DFT results

## a-SiO2 slab with 4.1 surface OH per nm², reaction Ru(chd)(CO)3 → Ru(chd)(CO)2* + CO (Ru(chd)(CO)3 = tricarbonyl(1,3-cyclohexadiene)ruthenium) at a full inhibitor layer of acetic acid (bound by AcOH + OH* → C2H3O2* + H2O; 3.4 per nm²), less one molecule per cell,, 10 Pa gas pressure, 1.45 nm² cell
transition-state theory on HSE06-D3(BJ)//r²SCAN+rVV10 results
remark: not checked against measurements; one patch of a glass that a learned potential made; the slab has a lower form; with estimated vibrations
log10 of the net rate per site in s⁻¹ at 150 °C, ignoring competing reactions: -11.5
log10 of the net rate per site in s⁻¹ at 250 °C, ignoring competing reactions: -9.3
log10 of the net rate per site in s⁻¹ at 350 °C, ignoring competing reactions: -7.8

## a-Al2O3 slab with 7.2 surface OH per nm², reaction [C5H7O2]* + AlMe2(OiPr) → Me* + [C5H7O2]AlMe(OiPr)* (AlMe2(OiPr) = isopropoxodimethylaluminium) at a full inhibitor layer of acetylacetone (enol) (bound by Hacac + OH* → C5H7O2* + H2O; 3.6 per nm²), 10 Pa gas pressure, 1.11 nm² cell
transition-state theory on HSE06-D3(BJ)//r²SCAN+rVV10 results
remark: not checked against measurements; a higher saddle may lie on the way; a product has no bond to the surface, and might desorb; an unconfirmed saddle; one patch of a glass that a learned potential made; the slab has a lower form; with estimated vibrations
log10 of the net rate per site in s⁻¹ at 150 °C, ignoring competing reactions: -15.7
log10 of the net rate per site in s⁻¹ at 250 °C, ignoring competing reactions: -12.6
log10 of the net rate per site in s⁻¹ at 350 °C, ignoring competing reactions: -11.3